Crystal	Method	Remark	Bond strength (BDE, 0 K) [eV]
gas-phase IrF2(OH) fragmentation yielding IrF2 and OH	B2GP-PLYP-D3(BJ)//ωB97X-D3(BJ)	not checked against measurements	2.60
the gas-phase dissociation Sn(SiH3)2 → Sn(SiH3) + SiH3	r²SCAN-D4//ωB97X-D3(BJ)	not checked against measurements	2.07